DFT results

- the Ni vacancy on Al/Ni-terminated CsCl-type NiAl(211), ideal cut: r2SCAN + transition-state theory with r2SCAN vibrations (remark: this method missed its lab check on pure metals' adatoms; a lower path may exist) log10 of the defect diffusion coefficient in cm²/s at 300 °C perpendicular to [01-1] -21.4, decimal logarithm of the thickness-weighted surface mass diffusivity δD in cm³/s at 100 °C, across [01-1], in the stoichiometric crystal -43.8, decimal logarithm of the thickness-weighted surface mass diffusivity δD in cm³/s at 300 °C, across [01-1], in the stoichiometric crystal -31.2, decimal logarithm of the thickness-weighted surface mass diffusivity δD in cm³/s at 400 °C, across [01-1], in the stoichiometric crystal -27.7
- Al2Ca (space group Fd-3m), Ca lattice sites left vacant at random, 5.9 per 100 lattice sites, or 18% of the Ca sites: DFT-PBEsol shortest Ca–Ca distance 3.40 angstrom, shortest Ca–Al distance 3.15 angstrom, shortest Al–Al distance 2.69 angstrom
- isolated slab with 6 metal-atom layers built from bulk P42/nmc HfO2 in the (001) orientation, indexed on a 3.6 × 3.6 × 5.2 Å cell, with 1 × (3 O replaced by 2 N) on each face per 25 Å² cell: r2SCAN+rVV10 (remark: not checked against measurements; the film left that phase as it relaxed, and what it became depends on the search) excess normal force per unit width per face along the 5.04 Å cell edge (positive in tension) -1.11 N/m, excess in-plane normal force per unit width per face perpendicular to the 5.04 Å cell edge (positive in tension) -0.95 N/m, excess shear stress abs(σ_12) per slab surface (axis 1 along the 5.04 Å lattice vector) 4.94 N/m
- In–P bond scission in aqueous In(OH)2(H2O)-PH2, a molecular model of InP, by H2O with the aid of NH3, 3 further explicit waters, etchant at 1 mol/L, hydrolysis: ωB97M-V/SMD//B3LYP-D4 (remark: this method missed its lab check; the metal has fewer neighbors than in many solids, so may react far more easily than its film; the metal may hold too few waters; ωB97M-V's barriers on metals are below measured ones) largest free energy barrier at 25 °C measured from the reactants or any preceding on- or off-pathway minimum 107.2 kJ mol⁻¹, log10 k (Eyring, per bond, k in s⁻¹, 25 °C, 1 M etchant) -6.0